Computed values

HfMnB$_{4}$ in Cmmm
functional: r²SCAN
heat of formation: -0.67 eV atom⁻¹